r2SCANh gives Hg3S2Se2Zn (Cmm2, orthorhombic) (uniaxially strained by -1% along [100]) a theoretical band gap of 0.59 eV.

HISS predicts that TaTi6 (I4/mmm) has a theoretical band gap of 0.00 eV.

hybrid DFT (HSE06) gives AsGa4In2PSb4 (Cm, monoclinic) (at the lattice parameters of In2Al4AsPSb4) a theoretical band gap of 0.00 eV.

PBE0 predicts that Cd2Mg4S5Se (P3m1, trigonal) (shear strain of +1.5% between the [11-20] and [0001] directions) has a theoretical band gap of 2.98 eV.

hybrid DFT (HSE06) predicts that CuNb6P2 (P-62m, hexagonal) has a theoretical band gap of 0.00 eV.

hybrid DFT (HSE06) predicts that GaInN4Sc2 (Ima2, orthorhombic) has a theoretical band gap of 2.97 eV.

DFT (r2SCAN) gives BaBrI2K (P4/mmm, tetragonal) (at a pressure of 1.5 GPa) a theoretical band gap of 3.89 eV.

PBEsol+DMFT gives TbCo4Au (F-43m) (remark: 4f levels left out) a theoretical band gap of 0.00 eV.

DFT-LDA predicts that Pd3Zn (Cmmm, orthorhombic) (at the lattice parameters of Pd3Au) has a theoretical band gap of 0.00 eV.

DFT (PBEsol) predicts that TaNb3As2N2 (Cm) (at 4.5 GPa) has a theoretical band gap of 0.00 eV.

DFT (PBEsol) gives Al6Nb (C2/m, monoclinic) (uniaxially strained by -0.8% along [001]) a theoretical band gap of 0.00 eV.

GW (G₀W₀@PBE) gives strontium titanium oxide (Amm2, orthorhombic) a theoretical band gap of 3.43 eV. Measurements on SrTiO3 (Pm-3m) find a band gap of 3.2 eV (bulk).